Simulation summary

Formula, Space group, Functional, Remark, Result
chalcopyrite CuBSe2, -, r2SCAN, -, calculated VBM–CBM gap 1.71 eV
Sr5Cr3F19 (211) surface, P1, r2SCAN, -, specific surface energy 0.64 J/m^2
Bi2FeGaO6, R3, HSE06, -, calculated VBM–CBM gap 3.43 eV
ilmenite NaSbO3, R-3, diffusion Monte Carlo on cohesion (with LDA's fixed nodes), -, E_coh (DMC) 4.29 eV atom⁻¹
TcIr, P-6m2, r2SCAN, -, volume per atom 14.1 Å³/atom
Fe5Si (01-11) surface, P-3m1, r2SCAN, -, specific surface energy 2.42 J/m^2
SnTe5, P-3m1, r²SCAN+rVV10, -, ρ_calc 6.68 g/cm³; energy relative to the most stable decomposition products 66 meV atom⁻¹; cohesive energy (E_coh) 2.70 eV atom⁻¹; DOS at EF 0.56 per eV per atom
double perovskite La2MgGeO6, -, HSE06, -, calculated VBM–CBM gap 6.12 eV
Zr2MoO6, C2/m, r2SCAN, -, shear modulus μ 107 GPa; elastic modulus 278 GPa
sinoite (Si2ON2), -, diffusion Monte Carlo on cohesion (with LDA's fixed nodes), -, E_coh (DMC) 6.24 eV atom⁻¹
rosiaite-type MnSb2O6 (0001) surface, -, r²SCAN+U, may be polar, specific surface energy 1.81 J/m^2
Sr2FePdO6, R-3, derived from r²SCAN and from the RPA on formation and cohesion (on r²SCAN's orbitals), -, shift in formation energy E_f on going from DFT to RPA 0.066 eV atom⁻¹